Computed values

We ran ωB97M-V//r²SCAN+rVV10 on the ligand transfer F* + SnCl4 → Cl* + SnFCl3, which hands Cl to a top Zr atom (originally bonded to 5 F and 3 O) on fluorinated m-ZrO₂(-111), F areal density 18.0 × 10¹⁴ cm⁻² (1.33 nm² surface cell) (remark: not checked against measurements; the ligand ends on another atom; the starting site has a lower form; the surface is metastable, as it has a lower form) and found that its reaction energy from the strongest-bound state located to the separated products is 1.40 eV.
When the etch step (*Si)GeH(OH)2 + H(g) → *Si• + GeH2(OH)2(g) (H• breaking the last Ge-Si back bond, from the Ge side) on H/Si(111) at a coverage of one H on every top-layer Si atom (1.15 nm² surface cell) is calculated with RPBE//r²SCAN+rVV10 (remark: not checked against measurements), the net energy change from isolated reactants to isolated products is -1.22 eV, the ΔE_rxn from isolated reactants to adsorbed products (before desorption) is -1.14 eV and the E_des of the gaseous product is -0.08 eV.
We ran optB88-vdW//rev-vdW-DF2 on HCOOH* → CHOH* + O* on Cp-precovered Rh(211) (1.7 Cp/nm²) (surface cell area 1.78 nm²) (remark: not checked against measurements; the search may have missed a lower arrangement of the layer) and found that its reaction energy for separately adsorbed reactants and products is -0.24 eV.
When the reaction Zn-O + HCl → Zn-Cl + H-O of one molecule with one Zn-O bond in a-Zn₂SiO₄ (minimum over the sampled bonds of this type) is calculated with r²SCAN on r²SCAN+rVV10 geometries (remark: the same calculation in r2SCAN+rVV10 missed its lab check on reaction energies; a learned potential made the glass; the search is unsure in glasses with a metal; the attacked bond doesn't fully break), the reaction energy relative to the gas-phase molecule and the pristine glass (negative = exothermic) is -1.83 eV.
We ran RPBE//rev-vdW-DF2 on the elementary step CH₂NH₂* → CHNH₂* + H* at the Al/Ru-terminated (110) surface of RuAl (remark: not checked against measurements) and found that its reaction energy for separately adsorbed reactants and products is -0.17 eV.
When the reaction N-H* + MgCp2 → N-Mg(C5H5)* + CpH (first ligand exchange) on α-cristobalite SiO₂(101) surface with 4.9 NH₂/nm² (1.63 nm² supercell) is calculated with RPBE//r²SCAN+rVV10 (remark: not checked against measurements; the surface is metastable, as it has a lower form), the net energy change from isolated reactants to isolated products is 0.17 eV, the E(adsorbed products before desorption) − E(separated reactants) is 0.79 eV and the energy of desorption of the volatile reaction product is -0.62 eV.
When the elementary step CH₃NHC* → CH₂NHC* + H* at the Co/Si-terminated (110) surface of CoSi₂ is calculated with r²SCAN+rVV10//rev-vdW-DF2 (remark: not checked against measurements), the reaction energy for separately adsorbed reactants and products is 0.14 eV.
When the reaction SH* → S* + H* (decomposition of an adsorbed fragment; the group's H moves to a surface Ge atom that is bonded to its site, and its S atom bonds to a surface Ge atom that is two bonds from its site) at neighbouring atoms of two dimers in one row (Ge-SH and Ge-H) on otherwise bare Ge(001)-(2×1) (2.56 nm² surface cell) is calculated with rev-vdW-DF2//r²SCAN+rVV10 (remark: not checked against measurements; a state with two lone dangling bonds may have a lower, spin-polarized form), the reaction energy (ΔE_rxn) is 0.30 eV.
When the reaction H2* → 2 H* on Si-terminated tetragonal WSi2(112) precovered with 4.8 CH per nm² (surface cell area 1.24 nm²) is calculated with optB88-vdW//rev-vdW-DF2 (remark: not checked against measurements; the surface itself rearranges), the reaction energy for separately adsorbed reactants and products is -1.32 eV.
When the elementary step Hf(NH₃)Br₂* → Hf(NH₃)Br* + Br* at the Hf/N-terminated (100) surface of HfN is calculated with rev-vdW-DF2 (remark: this method puts whole depositions too far uphill), the reaction energy for separately adsorbed reactants and products is 0.72 eV.
We ran r²SCAN+rVV10//rev-vdW-DF2 on HfBr₂(ads) → HfBr(ads) + Br(ads) on HfSi(210) (Si termination, b < c < a setting) (remark: this method puts whole depositions too far uphill) and found that its reaction energy for separately adsorbed reactants and products is 1.19 eV.
We ran r²SCAN+rVV10//rev-vdW-DF2 on the elementary step CH₂CC* → CH₂* + C2* on Ti₅Si₃(0001) with mixed Si/Ti termination (remark: not checked against measurements; run without spin, with rev-vdW-DF2's change with spin added; the program warned about an electronic state; an adsorbed atom has sunk below the surface) and found that its reaction energy for separately adsorbed reactants and products is -1.81 eV.
When the reaction Si-CH3 + HBr → Si-Br + CH4 of one molecule with one Si-CH3 bond in Si₂₂C₂₂O₃₃H₆₆ supercell representing low-k OSG (SiCOH) with one terminal methyl per Si (averaged over 3 representative bonds) is calculated with PBE0-D3(BJ) on r²SCAN+rVV10 geometries (remark: the same calculation in r2SCAN+rVV10 missed its lab check on reaction energies; the glass is a bond-switching model), the overall reaction energy from the separated molecule and glass to the reacted glass and gaseous by-product (negative if exothermic) is -1.01 eV.
When the elementary step HCN* → CN* + H* at the Ni/Si-terminated (111) surface of NiSi is calculated with RPBE//rev-vdW-DF2 (remark: not checked against measurements), the reaction energy for separately adsorbed reactants and products is 0.40 eV.
We ran RPBE//rev-vdW-DF2 on bond cleavage in CH₃NCCH* yielding CH₃N* and CHC* on the Sc/Si-terminated (010) facet of ScSi (axes chosen so that c < a < b) (remark: not checked against measurements) and found that its reaction energy for separately adsorbed reactants and products is 0.96 eV.
When the etch step CF3I(g) → CF2 (on 1 Al) + F (on 1 Al) + I (on 1 Al), where the CF2 is held only through its F, with no bond from its C to the surface (CF3I breaking its C-I bond) on bare (10-10)-oriented AlN substrate (0.93 nm² surface cell) is calculated with r²SCAN+rVV10 (remark: not checked against measurements; a far lower form of the product probably exists), the ΔE (separated reactants → product) is -1.22 eV.